Q: What does all-electron r2SCAN ΔSCF on r2SCAN+rVV10 geometries give for an F atom (bonded to C; one of 2 alike) of gaseous difluoromethane (CH2F2) (isolated molecule)?
A: The F 1s core-level shift (CLS) from the line of F bound to H in gas-phase HF is -0.58 eV.